Compound, Symmetry, System, Theory, Remark, Result
F₂O₄Pb₂Se, "C2/c, monoclinic", -, r2SCAN, -, highest phonon frequency 900 cm-1; highest longitudinal phonon frequency at gamma 900 cm-1; mean phonon frequency 283 cm-1; Debye temperature of the mean phonon frequency 543 K; widest phonon gap 330 cm-1; zero point energy 52.6 meV/atom
Ba₂F₆ORu, "Cc, monoclinic", -, r2SCAN, "may be too low, without LO-TO splitting", highest phonon frequency 859 cm-1
Nb₂O₆Sr, "C2/m, monoclinic", Nb 3d5/2 core level, HSE06, -, binding energy from the valence band top 202.66 eV
Ag2HgGeTe2Se2, C2, -, HSE06 + SOC, -, undoped carriers of each sign (300 K) 3.5e+14 per cm³; undoped carriers of each sign (600 K) 1.1e+17 per cm³; undoped carriers of each sign (900 K) 1.1e+18 per cm³